Calculated properties

Formula & Space group & Method & Ti-site bond length averaged over the 7 nearest neighbours [Å] \\
\hline
baddeleyite-type TiO2 & P21/c & DFT-PBE & 2.047 \\